Calculations on the (O_C–P_Si) defect complex in 4H-SiC (P6₃mc) (4H polytype, charge +2, spin 1/2, on the hexagonal site of C and the quasi-cubic site of Si, about Cs symmetry, nucleus: C with 4 Si at 1.87 to 1.90 Å, 4.57 Å from the atom with the most spin, mean of 2 alike) with r2SCAN on HSE06 geometries (remark: in a test radical the isotropic part was over 25% off the all-electron value) yield an isotropic ¹³C hyperfine coupling a of 14.1 MHz and an axial ¹³C hyperfine coupling b (A∥ = a + 2b) of 1.79 MHz.